Simulation summary

[GFN1-xTB (tight binding)] Al5 Ge1 In6 P10 Sb2 (P3m1), intermediate defect pair (remark: doubtful: it includes the strain energy of another functional's geometry): energy of the pair relative to the two isolated defects = 0.161 eV
[GGA-PBEsol] Be7FeCu8 (I4/mmm), close pair (remark: doubtful): energy of the pair relative to the two isolated defects = -0.401 eV